Computed values

PBEsol + Landauer transport predicts that Mg at the symmetric Σ9 (221)[1-10] tilt GB in Rh (fcc) (substitutional at Rh site, 1.15 solute atoms/nm²) (remark: the same calculation in r2SCAN missed its lab check on pure metals' clean boundaries; may not be converged) has an increase in resistance-area product over the clean boundary of 0.060 fΩ m², a resistance-area product of 0.467 fΩ m², an average electron reflection coefficient of 51.2 % and a specific Landauer conductance (per unit area) of 1.096 ×10¹⁵ S/m².

rev-vdW-DF2 predicts that an ordered monolayer of the carboxylic acid C9H18O2 (R-COOH → RCOO* + ½ H2, R = octyl) on pristine Ta-terminated θ-TaN (0001) surface (areal density 4.48 nm⁻², 1-molecule supercell) (remark: not checked against measurements; the uncoated surface has a lower, rebuilt form; a carboxylate has bent over, and binds through its carbon too) has a ΔE_rxn per molecule (vs uncoated surface + gas, negative if favourable) of -3.71 eV and an area-normalised energy of reaction between the uncoated substrate and the vapour (negative when exothermic) of -16.6 eV/nm².

PBEsol ΔSCF on r²SCAN+rVV10 geometries predicts that a surface C atom (bonded to 2 H, and to N of the adsorbate; 0.9 Å above the adsorbate-free surface's top heavy atom) beside reacted atomic N (turned into CH3N (with CH3 from the slab, on Si)) on amorphous SiO2 with 4.1 Si-CH3 per nm² (coverage 0.69 per nm²) (remark: its lab check passed, but had no case like this; one small patch, and a learned potential made the glass; other products may be lower; about the mean of a spin-split line) has a C 1s core-level binding energy (CLBE, from the surface's pre-adsorption vacuum level, aligned to one measured peak) of 290.06 eV.

optB86b-vdW on r²SCAN geometries predicts that rhodium hopping between interstitial positions in Ti2N (space group P4_2/mnm, #136) (remark: not checked against measurements) has an activation energy for migration in the [001] direction of 0.36 eV, a migration barrier in all three dimensions of 2.27 eV and a formation energy of the highest transition state for Rh migration, referenced to bulk Rh of 3.80 eV.

rev-vdW-DF2 predicts that the band of the Mo-O stretch of O bonded to Ge and Mo (one mode per cell) at the reacting site after the step MoO2Cl2 → MoO2Cl* + Cl* on bare buckled-dimer Ge(100)-p(2×2) surface (cell area 1.3 nm²) (remark: not checked against measurements; the product may have lower forms) has an infrared intensity I_⊥ (per cell, field perpendicular to the surface plane) of 0.5 km/mol.

r²SCAN+rVV10//rev-vdW-DF2 predicts that the elementary step MoF5(ads) + SiCl3(ads) → MoF4(ads) + SiCl3F(ads) on Mo/Si-terminated tetragonal MoSi2(110) (remark: the same calculation in rev-vdW-DF2 missed its lab check) has a transition-state energy relative to the separately adsorbed reactants of 0.65 eV.

transition-state theory with Eckart tunneling on PBE0-D3(BJ)//ωB97X-D3(BJ) predicts that the vapor-phase ligand metathesis of BBr3 with SiCl4 giving BBr2Cl and SiBrCl3 (remark: not checked against measurements) has a log10 rate constant (cm3 molecule-1 s-1, 100 °C, high-P limit) of -32.1, a log10 rate constant (cm3 molecule-1 s-1, 200 °C, high-P limit) of -28.4, a log10 rate constant (cm3 molecule-1 s-1, 300 °C, high-P limit) of -26.0 and a log10 rate constant (cm3 molecule-1 s-1, 400 °C, high-P limit) of -24.3.

RPBE//r²SCAN+rVV10 gives I-adsorbed Al(100) (θ = 9.4 I/nm², initially adsorbate-free surface) (1.27 nm² surface cell) (remark: a rebuilt layer, which a real surface needn't reach; r2SCAN+rVV10 missed its lab check on level shifts) a work function Φ of 4.91 eV and a work function shift with respect to the unmodified surface of 0.67 eV.

DD-PBE0 on HSE06 geometries predicts that W on Hf's site in HfO2 (space group Pca21) (charge +1, spin 1/2, about C1 symmetry, nucleus: O with 1 W at 2.01 Å and 3 Hf at 2.15 to 2.36 Å, 2.01 Å from the atom with the most spin) (remark: the electron may be partly the host's own) has an isotropic part of the ¹⁷O hyperfine tensor of 1.92 MHz, an anisotropic part b of the ¹⁷O hyperfine interaction (A∥ = a_iso + 2b) of -4.19 MHz, a ¹⁷O nuclear quadrupole coupling e²Qq/h of -2.82 MHz and a ∫(ρ↑ − ρ↓) dV over the atom's Voronoi cell of 0.025 electrons.

TASK predicts that the oxygen interstitial (O_i) in the vicinity of the monolayer WSe2/a-HfO2 interface (0.2 Å into the monolayer WSe2 from interface 1, bonded to 1 Hf + 1 Se at charge 0, bonded to 3 Hf at charge -2) (remark: one site in one model; shallow levels aren't counted; the defect moves or rebonds away from this site; its depth differs with its charge) has an energetically favoured defect charge q throughout the energy gap of single-layer WSe2 of -2 e.

RPBE gives grain-boundary diffusion of C in the bcc Mo Σ13 (510)[001] symmetric tilt boundary (remark: the same calculation in r2SCAN missed its lab check) a Q ∥ [001] (incl. any defect formation) of 1.41 eV, a Q ∥ [1-50] (incl. any defect formation) of 2.82 eV, an activation energy in the easiest direction minus the bulk value of 0.17 eV and a Q_gb,min − Q_bulk + E_seg of -2.19 eV.

optB88-vdW//rev-vdW-DF2 predicts that the reaction tmm* → CH2CCH2* + CH2* on Al-terminated NiAl(100) (tmm: trimethylenemethane) (remark: the same calculation in rev-vdW-DF2 missed its lab check) has an activation energy (E_a) relative to the adsorbed reactant state of 2.00 eV.

harmonic transition-state theory on RPBE//rev-vdW-DF2 gives the reaction CO2* → CO* + O* on Si/Ti-terminated Ti5Si3(0001) (remark: the program warned about an electronic state; the saddle is mainly another motion than the bond's breaking) a base-10 logarithm of the forward reaction rate constant in s⁻¹ at 200 °C of 4.7, a base-10 logarithm of the forward reaction rate constant in s⁻¹ at 300 °C of 6.1, a base-10 logarithm of the forward reaction rate constant in s⁻¹ at 400 °C of 7.1 and a log10 of the reactive sticking probability at 300 °C of 0.0.

r²SCAN+rVV10 predicts that the etch step (*Si)2(*SiH)SiH → the surface without it + SiH2(g) (SiH2 leaving, with its neighbour's H) on H/Si(100)-(2×1) with H-Si-Si-H dimers (1.18 nm² surface cell) (remark: for the first to leave a perfect terrace; its k-points omit Γ, so the gap may be too wide) has a slab HOMO energy vs. vacuum after reaction, with any gas-phase product removed of -5.16 eV and a vacuum-referenced energy of the slab's lowest unoccupied state after reaction and desorption of any volatile product of -4.44 eV.

B3LYP-D4/C-PCM with 12 explicit outer waters predicts that the aqueous [Cu(NH2OH)3(H2O)3]²⁺ ion (octahedral, doublet, ligand bound by 1 O on N and 2 amine N, protonated at O on N ×2 and amine N; ligand, in any protonation state: hydroxylamine) has an average Cu–N(amino) bond distance of 2.035 angstrom, a mean bond length from Cu to the ligand's O on N of 2.048 Å, a mean Cu–O(aqua) distance of 2.303 angstrom, a number of H-bonds donated to outer-shell waters of 7 and a no. of H-bonds accepted from outer H₂O of 4.

hybrid DFT (HSE06) gives the Nb_Zr–Ga_Zr pair in monoclinic ZrO2 (charge +1, spin 1/2, about C1 symmetry, nucleus: Ga with 6 O at 1.91 to 2.15 Å, part of the defect, 2.15 Å from the atom with the most spin) (remark: a lower, rearranged state exists; the isotropic part lacks core polarization) a ⁶⁹Ga A-tensor eigenvalue of least magnitude of -42.0 MHz, an intermediate-magnitude principal value of the ⁶⁹Ga hyperfine tensor of -42.7 MHz and a ⁶⁹Ga principal hyperfine coupling constant (largest in magnitude) of -44.6 MHz.

TASK on r²SCAN geometries predicts that GaAs (F-43m) with Sb on 1.56% of the As sites (3.4×10²⁰ cm⁻³) (periodic array of neutral dopants, at the undoped r2SCAN lattice, no spin-orbit coupling) (remark: the same calculation in HSE06 missed its lab check) has a calculated change in E_g with doping (host-like valence edge to host-like conduction edge) of -0.013 eV.

TASK on r²SCAN+rVV10 geometries gives a shorted capacitor of polar (Pca21) HfO2 (001) between Ti-ended TiN(111) electrodes (8 cation planes thick, rock-salt TiN strained to fit the film, abrupt single-domain model, polarization counted from cubic fluorite, with 1/2 F added for each outermost cation at its top interface, polarized away from the top interface) (remark: not checked against measurements) an n-type Schottky barrier shift at the top interface with respect to the stoichiometric case of 0.18 eV.

r²SCAN+rVV10 on rev-vdW-DF2 geometries gives an ordered monolayer of the phosphonic acid C18H39O3P (R-PO(OH)2 → RPO3H* + H*, R = octadecyl, H* on a surface anion) on bare RuO2(110) (2.55 molecules per nm², 1 per cell) (remark: this kind of calculation missed its lab check; r2SCAN+rVV10's magnetism here may be an artefact; such changes were mostly too negative; without spin, though the layer may be magnetic) a work function shift ΔΦ on coating of -0.62 eV.

hybrid DFT (HSE06) predicts that a pair made of vanadium substituting for silicon and boron substituting for carbon in 4H-SiC (space group P6_3mc, #186) (4H polytype, charge -1, spin 1/2, on the quasi-cubic site of C and the quasi-cubic site of Si, about Cs symmetry, nucleus: Si with 4 C at 1.86 to 1.90 Å, 3.0 Å from the atom with the most spin, mean of 2 alike) (remark: a mean over unlike nuclei or directions; sensitive to the k-mesh; the isotropic part lacks core polarization) has a weakest principal silicon-29 hyperfine coupling of -26.0 MHz, an intermediate-magnitude principal value of the ²⁹Si hyperfine tensor of -26.7 MHz and a ²⁹Si principal hyperfine coupling constant of largest magnitude of -29.9 MHz.

HISS predicts that O-vacancy defect in a-In-Ga-Zn-O of metal composition In:Ga:Zn = 3:2:1 (atomic) (E_F − E_CBM = 0, Δμ = 0 with respect to ½O2) (remark: a learned potential made the glass; not checked against measurements) has a standard deviation among samples of the sum E_f(most stable site) + long-range E_m, charge +2 of 0.19 eV.

DFT (r2SCAN) gives 4H-SiC (P63mc) with Mn on 2.78% of the Si sites (1.3×10²¹ cm⁻³) (periodic array of neutral dopants, site beside 4 C (quasi-cubic), at the undoped r2SCAN lattice, lowest competing form, moved to the site beside 4 C (hexagonal), site symmetry 3m) (remark: not checked against measurements) a total-energy difference from the preferred dopant configuration with site point group 3m of 0.03 eV, a ⟨d_NN⟩ around Mn of 1.960 angstrom, a shortest bond length around Mn of 1.954 angstrom, a longest Mn nearest-neighbor bond length of 1.962 angstrom, a displacement of the Mn atom from its ideal lattice site of 0.01 angstrom and a net magnetic moment per dopant of 3 μB.

HSE06 on r²SCAN+rVV10 geometries gives C-substituted o-HfO2 (Pca2₁, polar) with C on 3.12% of anion sites and compensating vacancies on 3.12% of O sites (Hf32C2O60 cell at zero stress, coherent polarization reversal via the tetragonal structure) (remark: not checked against measurements; the tetragonal structure is distorted; the reversed state isn't stable) a ΔE‡ to reach the t phase of 64.9 meV per formula unit.

transition-state theory on RPBE//r²SCAN+rVV10 gives the reaction Si2H6(g) → Si2H5* + H* (dissociative adsorption; Si2H5 goes to the Ge atom and H to the B atom) at the two atoms of one dimer (bare Ge and bare B) on clean germanium (001) surface with a 2×1 reconstruction (2.56 nm² surface cell) (remark: r2SCAN+rVV10 missed its lab check on barriers; a barrierless path may exist; one fragment hasn't reached its own site) a base-10 logarithm of the per-site rate (s⁻¹, per free site) of barrier crossing from the gas at 1 Torr and 300 °C of -2.2, a base-10 logarithm of the per-site rate (s⁻¹, per free site) of barrier crossing from the gas at 1 Torr and 400 °C of -1.5 and a base-10 logarithm of the per-site rate (s⁻¹, per free site) of barrier crossing from the gas at 1 Torr and 500 °C of -1.0.